alpha-cristobalite SiO₂ (101) with NH₂ sites at an areal density of 4.9 per nm², reaction N-H* + Si2Cl6 → N-Si(SiCl3)Cl2* + HCl (first ligand exchange; SiCl3 = trichlorosilyl), 1.63 nm² supercell
functional: transition-state theory on ωB97M-V//r2SCAN+rVV10 with a CCSD(T) cluster correction
remark: r2SCAN+rVV10 missed its lab check on barriers; a higher saddle may lie on the way; the products lie above the transition state; the surface is metastable, as it has a lower form
base-10 logarithm of the rate constant (s⁻¹) at 300 °C, with the adsorbed state as the initial state: 9.1
base-10 logarithm of the rate constant (s⁻¹) at 400 °C, with the adsorbed state as the initial state: 9.7

3-hexyne adsorbed on TiN(111), with a full layer of O in the places of the next N, molecular adsorption, coverage 0.68 nm⁻²
functional: r2SCAN+rVV10
remark: not checked against measurements; an idealized termination; a bond of the surface opens
E_slab+ads − E_slab − E_ads,free: -0.77 eV

Ta(110) (clean surface), C atom (in C2H3O; bonded to 3 H and C) of reacted acetic acid (split into C2H3O (on Ta) and OH (on Ta)), coverage = 0.81/nm2
functional: r2SCAN+rVV10
remark: other products may be lower
C-H bond distance: 1.09 angstrom
length of the C–C bond: 1.50 angstrom
height above the topmost non-hydrogen atom of the adsorbate-free surface: 3.0 angstrom

amorphous Ga-Zn oxide (Ga:Zn = 1:2), Zn atom (with a share of the trapped electrons; neighbours O at 1.98, 2.04 and 2.05 Å; nearest metal Ga at 2.38 Å; 3.55 Å from the defect) at interstitial H (charge -1; as a hydroxyl; nearest metals Zn at 2.4 Å, Ga at 2.5 Å, Zn at 2.5 Å, Zn at 2.5 Å and Ga at 3.0 Å)
functional: LAK on r2SCAN geometries
remark: such values missed their lab check; a learned potential made the glass; metals trap two of the electrons, and in HSE06 such forms are almost never as stable as charge +1
⁶⁷Zn quadrupole coupling C_Q (eQV_zz/h): -23.3 MHz
η_Q: 0.63

the reaction Al(CH3CH(CH2)CH3)3(g) + Ir(CH2CHCH2)3(g) → IrAl(s) + 7 CH3CCH(g) + 7 H2(g)
functional: r2SCAN+rVV10//rev-vdW-DF2
remark: this method missed its lab check, putting depositions too far uphill
reaction energy (electronic): 14.53 eV
Gibbs reaction energy at 200 °C, all gases at 1 bar each: 4.06 eV
Gibbs reaction energy at 300 °C, all gases at 1 bar each: 2.28 eV
Gibbs reaction energy at 400 °C, all gases at 1 bar each: 0.49 eV

gas-phase dissociative ionization e⁻ + Ir(MeCp)(CO) → Ir(MeCp)⁺ + CO + 2 e⁻
functional: B2GP-PLYP-D3(BJ)//ωB97X-D3(BJ)
remark: not checked against measurements; a ground state's spin is unsure
0 K thermochemical limit for the reaction: 9.28 eV

a-BN (sp²), reaction B-N + HF → B-F + H-N of one molecule with one B-N bond, minimum over the sampled bonds of this type
functional: PBE0-D3(BJ) on r2SCAN+rVV10 geometries
remark: the same calculation in r2SCAN+rVV10 missed its lab check on reaction energies; the glass is a bond-switching model
Δ_rE relative to the infinitely separated molecule and glass, negative if exoergic: -3.72 eV

amorphous In-Ga-Zn-O (In:Ga:Zn = 3:1:1), O atom (bonded to 3 In and 1 Zn; 3.47 Å from the defect) at interstitial H (charge -1; as a hydroxyl; nearest metals In at 2.7 Å, In at 2.8 Å, In at 2.9 Å, In at 3.0 Å and Zn at 3.1 Å)
functional: r2SCAN
remark: not checked against measurements; a learned potential made the glass; metals trap two of the electrons, and in HSE06 such forms are almost never as stable as charge +1; includes a lasting rearrangement of the glass; without the cell's charged background, about 0.2 eV higher per unit of positive charge; with the core hole its sign may differ
initial-state O 1s core-level binding energy shift relative to the O average in the defect-free film: -0.01 eV
defect-induced initial-state shift in the O 1s binding energy of the same atom: -0.38 eV